* Co3Si (cobalt silicide) [P6_3/mmc, #194], titanium incorporated on the cobalt sublattice, 1 in 18: DFT-PBEsol near-Fermi-level density of states (DOS, window half-width ≈ 0.4 eV) 1.243 states/eV per atom
* MgMnSn [P4/nmm]: DFT-PBEsol near-Fermi-level density of states (DOS, window half-width ≈ 0.4 eV) 0.643 states/eV per atom, spin polarization near the Fermi level -23.24 %, maximum atom-resolved spin moment 2.467 Bohr magnetons
* V-Pd compound V2Pd [Fd-3m, #227]: LDA (VWN) near-Fermi-level density of states (DOS, window half-width ≈ 0.4 eV) 0.980 states/eV per atom
* Au-Cu compound Au13Cu3 [Amm2, #38], neutral copper on the gold site (site 1 of 7), 32-atom cell: r²SCAN+SOC near-Fermi-level density of states (DOS, window half-width ≈ 0.4 eV) 0.272 states/eV per atom
* K2MgCoH6 (potassium magnesium cobalt hydride) [P-3, #147]: PBEsol+SOC near-Fermi-level density of states (DOS, window half-width ≈ 0.4 eV) 0.279 states/eV per atom
* Ba-Ca-Mg compound BaCaMg [I4mm, #107], zinc incorporated on the magnesium sublattice, 1 in 9: r²SCAN+SOC near-Fermi-level density of states (DOS, window half-width ≈ 0.4 eV) 1.015 states/eV per atom
* Ta4WSe10 (tantalum tungsten selenide), bismuth incorporated on the tantalum sublattice (site 4 of 4) in a sheet, 1 in 8: DFT-r2SCAN near-Fermi-level density of states (DOS, window half-width ≈ 0.4 eV) 0.398 states/eV per atom
* As3CuGe2 [Cm, #8], sulfur incorporated on the arsenic sublattice (next to 2 Cu and 2 Ge), 1 in 15: vdW-DF3-opt1 near-Fermi-level density of states (DOS, window half-width ≈ 0.4 eV) 0.193 states/eV per atom
* WIrRh2 [Amm2], neutral Rh-on-W antisite (site 1 of 2), 32-atom cell: r²SCAN+SOC near-Fermi-level density of states (DOS, window half-width ≈ 0.4 eV) 0.794 states/eV per atom
* Pd3Te2 [Cmcm], Pt substituting for Pd (9-fold site), 5.56% Pt: DFT-HSE06 near-Fermi-level density of states (DOS, window half-width ≈ 0.4 eV) 0.414 states/eV per atom
* rock-salt CrN [Fm-3m], Au substituting for Cr, 1 in 16: r²SCAN+rVV10 (remark: not the ground state) near-Fermi-level density of states (DOS, window half-width ≈ 0.4 eV) 0.414 states/eV per atom, spin polarization near the Fermi level 67.63 %, total spin moment ms of the cell 43.87 Bohr magnetons, maximum atom-resolved spin moment 2.671 Bohr magnetons
* D019 Co3Mo, germanium incorporated on the cobalt sublattice, 1 in 18: DFT-PBEsol near-Fermi-level density of states (DOS, window half-width ≈ 0.4 eV) 0.981 states/eV per atom, total spin moment ms of the cell 0.000 Bohr magnetons, maximum atom-resolved spin moment 0.000 Bohr magnetons
* ordered Ga0.5Al0.5Sb [C222, #21], selenium incorporated on the antimony sublattice, 1 in 16: DFT (LDA) (remark: doubtful: the cells may differ in a second way, such as a distortion that only some of them made, so their differences needn't come from the stated change) near-Fermi-level density of states (DOS, window half-width ≈ 0.4 eV) 0.384 states/eV per atom
* Ta-V-Pd compound Ta3V2Pd [Cmmm, #65]: optPBE-vdW near-Fermi-level density of states (DOS, window half-width ≈ 0.4 eV) 1.048 states/eV per atom, excess enthalpy over a mechanical mixture of Cmmm V5Pd and Cmmm Ta5Pd 2.278 meV/atom
* NaIrPb2O6 (sodium iridium lead oxide) [R3, #146], neutral lead on the sodium site, 40-atom cell: DFT-HSE06 near-Fermi-level density of states (DOS, window half-width ≈ 0.4 eV) 0.263 states/eV per atom
* Y-Rh-Pt compound YRh2Pt [C2/m, #12]: DFT-HSE06 near-Fermi-level density of states (DOS, window half-width ≈ 0.4 eV) 0.459 states/eV per atom
* Rh-In compound Rh7In3 [P-1, #2]: DFT-HSE06 near-Fermi-level density of states (DOS, window half-width ≈ 0.4 eV) 0.627 states/eV per atom
* Ti2MoC3 (titanium molybdenum carbide) [Pnma, #62]: DFT-HSE06 near-Fermi-level density of states (DOS, window half-width ≈ 0.4 eV) 0.255 states/eV per atom
* Pd-Al compound PdAl5 [I4/mcm, #140], zinc incorporated on the palladium sublattice, 1 in 8: HISS near-Fermi-level density of states (DOS, window half-width ≈ 0.4 eV) 0.205 states/eV per atom
* La-Al-Sn compound La9AlSn2 [P4/mmm, #123]: DFT-PBEsol near-Fermi-level density of states (DOS, window half-width ≈ 0.4 eV) 1.175 states/eV per atom
* TiMo2RuN4 (titanium molybdenum ruthenium nitride) [P-3m1, #164]: r²SCAN+SOC near-Fermi-level density of states (DOS, window half-width ≈ 0.4 eV) 0.601 states/eV per atom
* α-NbPd3, lead incorporated on the niobium sublattice, 1 in 9: DFT-PBEsol near-Fermi-level density of states (DOS, window half-width ≈ 0.4 eV) 0.493 states/eV per atom
* Rh-Pt-In compound RhPt5In2 [Pbam, #55], iridium incorporated on the rhodium sublattice, 1 in 4: DFT-PBEsol near-Fermi-level density of states (DOS, window half-width ≈ 0.4 eV) 0.768 states/eV per atom
* Ca-Mg-Zn compound CaMg6Zn6 [P6/mmm, #191], neutral magnesium monovacancy (12-fold site), 39-atom cell: r²SCAN+D3(BJ) near-Fermi-level density of states (DOS, window half-width ≈ 0.4 eV) 0.323 states/eV per atom